{"formula": "Ba2SrCaP2O", "sg": "Cmme", "xc": "GGA-PBEsol", "energy of formation [eV per atom]": -1.66}
{"formula": "tetragonal MgBeZn₂S₄ (magnesium beryllium zinc sulfide)", "sg": "I-42m", "xc": "MACE-MPA-0 (machine-learned potential)", "volume [Å³ per atom]": 19.2}
{"formula": "tetragonal HfZrNi₂Si₄ (hafnium zirconium nickel silicide)", "sg": "P4mm", "xc": "MACE-MPA-0 (machine-learned potential)", "volume [Å³ per atom]": 15.1}
{"formula": "LuGaCl6", "sg": "C2", "case": "on the lattice of InGaCl6", "xc": "TM", "onset of strong absorption (10 per μm) [eV]": 4.185, "reflectance at 589 nm [%]": 10.63, "refractive index at 589 nm": 1.968, "extinction coefficient at 589 nm": 0.000, "refractive index at 193 nm": 2.392, "extinction coefficient at 193 nm": 0.727}
{"formula": "tetragonal Li₂PbCrO₄ (lithium lead chromium oxide)", "sg": "I-42m", "xc": "SevenNet-l3i5 (machine-learned potential)", "volume [Å³ per atom]": 12.5}
{"formula": "rhombohedral intermetallic Y₃TiCo₈", "sg": "R3m", "xc": "GGA-PBEsol", "net moment [μB per atom]": 0.50}
{"formula": "inverse spinel magnesium orthotitanate", "sg": "Imma", "case": "+3% equibiaxial strain in (010), other strain components zero", "xc": "MACE-MPA-0 (machine-learned potential)", "energy relative to the unstrained cell [meV/atom]": 21.05, "mean in-plane stress, positive in tension [GPa]": 9.463}
{"formula": "orthorhombic Ti₂Rh₂Co₂ZnAl", "sg": "Imma", "xc": "HSE", "density of states within about 0.4 eV of the Fermi level [states/eV per atom]": 0.405}